Zr4BN2 (Cmcm), F substituting for N, 1 in 12 | SevenNet-0 (machine-learned potential) | substitutional energy: -0.08 eV